When Hf3ZrN [Cm, monoclinic] is calculated with r2SCAN+rVV10, the formation energy is -0.84 eV per atom. When AsS2 [C2, monoclinic] is calculated with r2SCAN+rVV10, the formation energy is -0.13 eV per atom. When rhombohedral SmOF is calculated with r2SCAN, the formation energy is -4.16 eV per atom. We ran r2SCAN on Fe4Pt5Zn [P4/mmm, tetragonal] and found that its formation energy is -0.40 eV per atom.